DFT results

When a neutral missing O atom (site 2 of 2) in Na$_2$TaNbO$_6$ (R3) (40 atoms/cell) is calculated with DFT-HSE06, the theoretical largest E$_g$ near the Fermi energy is 2.407 eV, the theoretical energy separation between the highest filled and lowest empty states is 0.000 eV, the M$_{tot}$ per cell is 2 μ_B and the maximum local spin moment is 0.156 μ_B. When a neutral missing Zr atom in C15 ZrMo$_2$ (Fd$\bar{3}$m) (24-atom cell, Zr-rich growth conditions) is calculated with PET-MAD-S 1.6 (machine-learned potential), the defect formation energy is 4.28 eV. When a two-dimensional crystal of SnCuO$_2$ (P4mm) (3 monolayers) is calculated with DFT (LDA) (remark: doubtful), the WF is 5.34 eV. We ran MACE-MPA-0 (machine-learned potential) on Li$_2$AuNiO$_4$ (I$\bar{4}$m2) and found that its cell volume per atom is 9.9 Å³/atom. We ran DFT-r2SCAN on TiSiO$_4$ (C2/m) and found that its unit-cell parameter a is 9.571 angstrom, its unit-cell parameter b is 3.701 angstrom and its length of lattice vector c is 7.278 angstrom. When Nb$_2$WMo$_2$ (100) (C2/m) (6.5 Å thick film) is calculated with DFT-PBEsol, the specific surface energy is 3.09 J m⁻². We ran PET-MAD-S 1.6 (machine-learned potential) on InGa3Sb4 (P-43m) and found that its ΔH$_f$ is -0.22 eV per atom. When Bi substituting for Sn in ZrSnSe4 (P2/m) (1 in 4) is calculated with DFT (LDA) (remark: doubtful: it includes the strain energy of another functional's geometry), the substitutional energy is 0.30 eV.